formula & space group & functional & energy of mixing from CaFe2Si2 and EuFe2Si2 in the I4/mmm structure [meV/atom] & Poisson's ratio (Hill average) & longitudinal speed of sound in a polycrystal [km/s] & transverse speed of sound in a polycrystal [km/s] & elastic Debye temperature [K] \\
\hline
Fe₄EuCaSi₄ & Cmmm & DFT (PBEsol) & 4.501 & 0.292 & 5.829 & 3.159 & 425.9 \\